Computed values

1. an O vacancy with added 2 F near the interface of amorphous HfO2 on amorphous InGa3Zn2O8, 2.0 Å into the amorphous HfO2 from interface 1: TASK (remark: one site in one model; a metastable level in HSE06; the glass itself may hold the carrier; the same calculation in HSE06 missed its lab check) ε(+1/0) − E$_{VBM}$, a-InGa$_3$Zn$_2$O$_8$ 0.43 eV